Calculated properties

Crystal, System, Method, Remark, Result
freestanding nanosheet of polar Pmn2_1-phase HfO2 with (011) faces and 5 cation layers, "indexed on a 3.4 × 5.1 × 3.8 Å cell, bare, faces named by its polarization as cut", r2SCAN+rVV10, "not checked against measurements; the film left that phase as it relaxed, and what it became depends on the search", average nearest-neighbour bond length in cation plane 1 starting from the polarisation's positive face 2.104 Å; average nearest-neighbour bond length in cation plane 2 starting from the polarisation's positive face 2.121 Å; average nearest-neighbour bond length in cation plane 3 starting from the polarisation's positive face 2.120 Å; average nearest-neighbour bond length in cation plane 4 starting from the polarisation's positive face 2.121 Å; average nearest-neighbour bond length in cation plane 5 starting from the polarisation's positive face 2.104 Å
unsupported 3-cation-layer ZrO2 (101) slab cleaved from the monoclinic P21/c phase, bare, r2SCAN+rVV10, not checked against measurements; it may have no barrier to the lower form; only metastable, ⟨d_bond⟩ in cation layer 1 from the surface (both faces averaged) 2.028 Å; ⟨d_bond⟩ in cation layer 2 from the surface (both faces averaged) 2.103 Å
"slab model of the orthorhombic Pca21 Hf0.5Zr0.5O2 (001) surface (free-standing, 2 cation layers)", "polar axis c, Hf and Zr in alternate planes, with 1 × (F⁻ added on the positive face and O replaced by F on the negative face) per 26 Å² cell", r2SCAN+rVV10, not checked against measurements; it may have no barrier to the lower form; only metastable, average nearest-neighbour bond length in cation plane 1 starting from the polarisation's positive face 2.033 Å; average nearest-neighbour bond length in cation plane 2 starting from the polarisation's positive face 2.096 Å